Crystal & Symmetry & Theory & E$_f$ [eV/atom] \\
\hline
triclinic Ga1 P1 S2 Se1 Te1 & P1, triclinic & r²SCAN & -0.36 \\